DFT results

r²SCAN+rVV10//rev-vdW-DF2 gives the reaction N2H4* → 2 NH2* on Ir(111) precovered with 1.9 hfac per nm² (1.61 nm² cell, hfac: hexafluoroacetylacetonate) (remark: the same calculation in rev-vdW-DF2 missed its lab check on clean surfaces' barriers; the barrier may be too low, as DFT didn't follow the whole path; the clean surface's cell may differ in width) a transition-state energy relative to that on the clean surface, both referenced to the gas phase of -0.42 eV.
r²SCAN+rVV10//rev-vdW-DF2 gives the dissociation of adsorbed AlH(CH$_{3}$)$_{2}$ into adsorbed Al(CH$_{3}$)$_{2}$ and H on CH$_{3}$-precovered Al/Sc-terminated Al$_{3}$Sc(111) (8.6 CH$_{3}$/nm²) (supercell area of 1.16 nm²) (remark: the same calculation in rev-vdW-DF2 missed its lab check on clean surfaces' barriers; it binds differently on the clean surface) a transition-state energy relative to that on the clean surface, both referenced to the gas phase of 2.10 eV.
rev-vdW-DF2 predicts that the reaction MoO(PhEt)* → Mo(PhEt)* + O* on Mo(321) precovered with 13.2 O per nm² (1.67 nm² cell, PhEt: ethylbenzene) (remark: this method missed its lab check on clean surfaces' barriers; the layer has a lower arrangement that the search missed; the barrier may be too high, as the path starts above the reactants' lowest state; the clean surface was searched harder than the layer; it binds differently on the clean surface) has a transition-state energy relative to that on the clean surface, both referenced to the gas phase of 2.00 eV.
rev-vdW-DF2 gives the dissociation of adsorbed SiH$_{3}$CH$_{3}$ into adsorbed CH$_{3}$ and SiH$_{3}$ on the Co/Si-terminated CoSi(100) surface bearing 1.9 cyclopentadienyl (Cp) per nm² (supercell area of 1.56 nm²) (remark: this method missed its lab check on clean surfaces' barriers; the clean surface was searched harder than the layer; the clean surface's cell may differ in width; the clean surface's value is doubtful) a transition-state energy relative to that on the clean surface, both referenced to the gas phase of 0.17 eV.
r²SCAN+rVV10//rev-vdW-DF2 gives the reaction H2O* → OH* + H* on Rh(211) precovered with 1.7 (EtCp) per nm² (1.78 nm² cell) (remark: the same calculation in rev-vdW-DF2 missed its lab check on clean surfaces' barriers; the slab's lower magnetic state isn't used; the clean surface's cell may differ in width) a transition-state energy relative to that on the clean surface, both referenced to the gas phase of 0.12 eV.
rev-vdW-DF2 predicts that CH$_{3}$CH(CH$_{3}$)OH* → CH$_{3}$CH(CH$_{3}$)O* + H* on ethylbenzene-precovered Ru(0001) (1.3 molecules/nm²) (1.59 nm² cell, PhEt: ethylbenzene) (remark: this method missed its lab check on clean surfaces' barriers; the clean surface's cell may differ in width) has a transition-state energy relative to that on the clean surface, both referenced to the gas phase of 0.00 eV.
RPBE//rev-vdW-DF2 predicts that the reaction H2* + Cl* → HCl* + H* on Si-terminated NiSi2(111) precovered with 9.5 Cl per nm² (supercell area of 1.15 nm²) (remark: the barrier may be too high, as the path starts above the reactants' lowest state; the surface itself rearranges; the layer rearranges into a higher form than its reference, and a lower one may exist; DFT didn't follow the whole path) has a transition-state energy relative to that on the clean surface, both referenced to the gas phase of 2.48 eV.
r²SCAN+rVV10//rev-vdW-DF2 gives the reaction Al(C2H5)3* → Al(C2H5)2* + C2H5* on Al/Ni-terminated NiAl(110) precovered with 3.0 (EtCp) per nm² (supercell area of 1.64 nm²) (remark: the same calculation in rev-vdW-DF2 missed its lab check on clean surfaces' barriers; it binds differently on the clean surface; the clean surface's cell may differ in width) a transition-state energy relative to that on the clean surface, both referenced to the gas phase of 1.77 eV.
r²SCAN+rVV10//rev-vdW-DF2 gives the decomposition of adsorbed SiH$_{2}$I$_{2}$ to adsorbed SiHI$_{2}$ and adsorbed H on silicon-terminated TaSi$_{2}$(10-12) with 11.8 preadsorbed silicon atoms per square nanometer (supercell area of 1.53 nm²) (remark: the same calculation in rev-vdW-DF2 missed its lab check on clean surfaces' barriers; it binds differently on the clean surface; the clean surface's value is doubtful) a transition-state energy relative to that on the clean surface, both referenced to the gas phase of 0.89 eV.
rev-vdW-DF2 gives the SiH$_{2}$Cl$_{2}$* → SiH$_{2}$Cl* + Cl* step on Si-terminated CoSi$_{2}$(111) at a PF$_{3}$ precoverage of 1.8 nm⁻² (supercell area of 1.12 nm²) (remark: this method missed its lab check on clean surfaces' barriers; it binds differently on the clean surface) a transition-state energy relative to that on the clean surface, both referenced to the gas phase of -0.16 eV.
r²SCAN+rVV10//rev-vdW-DF2 gives the reaction Cu(dmap)2* → Cu(CH3N(CH3)CH2C(CH3)O)(dmap)* + H* on Al-terminated θ-CuAl2(001) precovered with 16.4 H per nm² (1.83 nm² cell, dmap: 1-dimethylamino-2-propoxide) (remark: the same calculation in rev-vdW-DF2 missed its lab check on clean surfaces' barriers; the saddle has no imaginary mode on a rigid slab; the surface itself rearranges; the layer rearranges into a higher form than its reference, and a lower one may exist; may include a further rebuilding of the surface; the clean surface was searched harder than the layer) a transition-state energy relative to that on the clean surface, both referenced to the gas phase of 0.94 eV.
RPBE//rev-vdW-DF2 predicts that the surface step Al(CH$_{3}$)$_{3}$(ads) → Al(CH$_{3}$)$_{2}$(ads) + CH$_{3}$(ads) on Al/Rh-terminated RhAl(110) with a preadsorbed PF$_{3}$ coverage of 3.0 nm⁻² (supercell area of 1.01 nm²) (remark: the clean surface's value is doubtful) has a transition-state energy relative to that on the clean surface, both referenced to the gas phase of 0.88 eV.
RPBE//rev-vdW-DF2 predicts that the reaction SiH3N(CH3)2* → SiH2N(CH3)2* + H* on Si-terminated IrSi(011) (axes b < a < c) precovered with 2.5 CH2CHCH2 per nm² (1.57 nm² cell) (remark: the layer rearranges into a higher form than its reference, and a lower one may exist; the clean surface's value is doubtful) has a transition-state energy relative to that on the clean surface, both referenced to the gas phase of 1.75 eV.
RPBE//rev-vdW-DF2 predicts that the reaction SiH3N(CH3)2* → N(CH3)2* + SiH3* on Si-terminated PtSi(011) (axes b < a < c) precovered with 3.8 PF3 per nm² (supercell area of 1.58 nm²) (remark: the barrier may be far too high, as the path may not begin at the reactant's lowest pose; counts from the reactant's rearranged layer; the top may be too high, as its layer is in a higher form than the reactant's) has a transition-state energy relative to that on the clean surface, both referenced to the gas phase of 1.03 eV.
optB88-vdW//rev-vdW-DF2 gives the dissociation of adsorbed SiH$_{4}$ into adsorbed SiH$_{3}$ and H on PF$_{3}$-precovered Ni/Si-terminated NiSi(111) (2.6 PF$_{3}$/nm²) (supercell area of 1.16 nm²) (remark: the same calculation in rev-vdW-DF2 missed its lab check on clean surfaces' barriers; the clean surface's value is doubtful) a transition-state energy relative to that on the clean surface, both referenced to the gas phase of 0.00 eV.
rev-vdW-DF2 predicts that the reaction SiH2I2* → SiH2I* + I* on Si-terminated MnP-type RhSi(011) (axes b < a < c) precovered with 12.6 Si per nm² (1.58 nm² cell) (remark: this method missed its lab check on clean surfaces' barriers; the search may have missed a lower arrangement of the layer; it binds differently on the clean surface) has a transition-state energy relative to that on the clean surface, both referenced to the gas phase of -0.09 eV.
optB88-vdW//rev-vdW-DF2 gives SiH$_{2}$I$_{2}$* → SiH$_{2}$I* + I* on δ-Ni$_{2}$Si(100) (b < a < c), Ni-terminated, 13.4 Si nm⁻² precoverage (supercell area of 1.05 nm²) (remark: the same calculation in rev-vdW-DF2 missed its lab check on clean surfaces' barriers; the surface itself rearranges; the saddle is mainly another motion than the bond's breaking; it binds differently on the clean surface) a transition-state energy relative to that on the clean surface, both referenced to the gas phase of 1.86 eV.
optB88-vdW//rev-vdW-DF2 gives the reaction AlH(CH3)2* → AlH(CH3)* + CH3* on Al-terminated γ-TiAl(110) precovered with 10.2 CH3 per nm² (supercell area of 1.37 nm²) (remark: the same calculation in rev-vdW-DF2 missed its lab check on clean surfaces' barriers; the layer has a lower arrangement that the search missed; the surface itself rearranges; the layer rearranges into a higher form than its reference, and a lower one may exist; may include a further rebuilding of the surface; it binds differently on the clean surface; the clean surface's value is doubtful) a transition-state energy relative to that on the clean surface, both referenced to the gas phase of 3.68 eV.
RPBE//rev-vdW-DF2 gives the reaction SiH2Cl2* → SiH2Cl* + Cl* on Si-terminated Mo3Si(110) precovered with 14.8 F per nm² (1.35 nm² cell) (remark: the layer has a lower arrangement that the search missed; the surface itself rearranges; counts from the reactant's rearranged layer; the top may be too high, as its layer is in a higher form than the reactant's; may include a further rebuilding of the surface; it binds differently on the clean surface) a transition-state energy relative to that on the clean surface, both referenced to the gas phase of 3.99 eV.
rev-vdW-DF2 predicts that the fragmentation of surface-bound Nb(CH$_{3}$)$_{3}$Cl$_{2}$ into Nb(CH$_{3}$)$_{2}$Cl$_{2}$ and CH$_{3}$ adsorbates on Si-terminated NbSi$_{2}$(10-12) after preadsorption of 7.8 × 10¹⁴ Cl atoms/cm² (supercell area of 1.53 nm²) (remark: this method missed its lab check on clean surfaces' barriers; the layer has a lower arrangement that the search missed; the surface itself rearranges; DFT didn't follow the whole path; it binds differently on the clean surface) has a transition-state energy relative to that on the clean surface, both referenced to the gas phase of 1.65 eV.
r²SCAN+rVV10//rev-vdW-DF2 predicts that the splitting of surface-bound SiH$_{3}$N(CH$_{3}$)$_{2}$ into surface-bound SiH$_{2}$N(CH$_{3}$)$_{2}$ and one hydrogen adatom on the Si termination of C54-TiSi$_{2}$(111) precovered with CH$_{3}$ at an areal density of 8.8 nm⁻² (supercell area of 1.36 nm²) (remark: the same calculation in rev-vdW-DF2 missed its lab check on clean surfaces' barriers; the barrier may be far too high, as the path may not begin at the reactant's lowest pose; the surface itself rearranges; the layer rearranges into a higher form than its reference, and a lower one may exist; may include a further rebuilding of the surface; it binds differently on the clean surface) has a transition-state energy relative to that on the clean surface, both referenced to the gas phase of 1.74 eV.
optB88-vdW//rev-vdW-DF2 predicts that the reaction HI* → H* + I* on Ru/Si-terminated CsCl-type RuSi(110) precovered with 5.1 I per nm² (supercell area of 0.97 nm²) (remark: the same calculation in rev-vdW-DF2 missed its lab check on clean surfaces' barriers; the clean surface's value is doubtful) has a transition-state energy relative to that on the clean surface, both referenced to the gas phase of 0.25 eV.
optB88-vdW//rev-vdW-DF2 predicts that the reaction AlH(CH3)2* → AlH(CH3)* + CH3* on Al-terminated Al3Ti(110) precovered with 8.6 Br per nm² (1.4 nm² cell) (remark: the same calculation in rev-vdW-DF2 missed its lab check on clean surfaces' barriers; the layer has a lower arrangement that the search missed; the barrier may be far too high, as the path may not begin at the reactant's lowest pose; the surface itself rearranges; counts from the reactant's rearranged layer; may include a further rebuilding of the surface; only an estimate, as no saddle converged; it binds differently on the clean surface; the clean surface's value is doubtful) has a transition-state energy relative to that on the clean surface, both referenced to the gas phase of 1.87 eV.